Compound & Space group & Method & Remark & Result \\
\hline
orthorhombic calcium indium sulfide (011) & Cccm, #66 & r2SCAN meta-GGA & - & surface energy 0.22 J/m2 \\
rhombohedral RbCu3Se2 & R-3m, #166 & HSE06 hybrid DFT & - & calculated band gap 0.98 eV \\
Bi2SbAs & Fd-3m & r2SCAN+rVV10 & - & shear modulus 40 GPa; Young's modulus 99 GPa \\
tetragonal TiReTcTe & P4/nmm, #129 & r2SCAN meta-GGA & - & volume 15.7 Å³/atom \\
Cu4CdSn & P-6m2 & r2SCAN meta-GGA & - & density 9.07 g/cm³; energy above competing phases 120 meV/atom; cohesive energy 3.20 eV/atom; states at Fermi level 0.16 per eV per atom \\
tetragonal Co2Ti10CN4I3 & P-4m2, #115 & r2SCAN meta-GGA & the magnetic order is undecided & net magnetic moment 0.10 μB/atom \\
monoclinic Li2MgSnTe4 & Pm, #6 & r2SCAN+rVV10 & - & density 4.60 g/cm³; cohesive energy 2.98 eV/atom; states at Fermi level 0.32 per eV per atom \\
tetragonal TlLaIn4I4Br4 & I-4, #82 & r2SCAN meta-GGA & - & volume 37.2 Å³/atom \\